{"formula": "PbMg3Br8", "sg": "R-3m", "xc": "r2SCAN+rVV10", "calculated minimum direct band gap with spin-orbit coupling [eV]": 3.61}
{"formula": "zinc-blende SeZn", "sg": "F-43m", "case": "H interstitial defect", "xc": "HSE06 hybrid DFT", "trap level E_t − E_v (-/+) [eV]": 1.71, "trap depth E_c − E_t (-/+) [eV]": 0.70}
{"formula": "B₂MnMo₂", "sg": "P4/mbm", "case": "(110) slab, Mo termination above 2 Mn and, on the other side, B termination above Mo₂B₂", "xc": "r2SCAN meta-GGA", "mean E_surf [J/m2]": 3.37, "mean direction-averaged surface stress (tensile positive) [N/m]": 2.9}
{"formula": "rhombohedral Bi₂Se₃", "sg": "R-3m", "case": "Se-on-Bi antisite, Δμ at the growth limit of lowest defect ΔH_f", "xc": "r2SCAN+rVV10 with HSE06 band edges", "remark": "further charges may be stable", "defect formation energy E^f for a mid-gap Fermi level [eV]": 0.94}
{"formula": "skutterudite As₃Ir", "case": "(110) slab, half a layer of As termination above 2 As, from the bulk band edges", "xc": "r2SCAN meta-GGA", "E_vac − E_VBM [eV]": 4.40}
{"formula": "wurtzite TeZn", "sg": "P6₃mc", "case": "(21-30) slab, TeZn termination above TeZn", "xc": "r2SCAN+rVV10", "displacement of surface zinc atoms away from the middle of the slab [angstrom]": -0.62, "displacement of surface tellurium atoms away from the middle of the slab [angstrom]": 0.16}
{"formula": "Bi₂Te₃", "sg": "C2/m", "case": "I at the Te position, lattice site 4i, frac. coords [0.43, 0, 0.14]", "xc": "r2SCAN+rVV10 with HSE06 band edges", "trap level E_t − E_v (0/+) [eV]": 0.54, "trap depth E_c − E_t (0/+) [eV]": 0.00}
{"formula": "As₄Ga₄SZn", "sg": "R3m", "case": "vanadium at the Zn position", "xc": "r2SCAN with HSE06 band edges", "photoluminescence linewidth at 300 K for recombination of a conduction-band electron with the defect in charge state +1 [eV]": 0.30}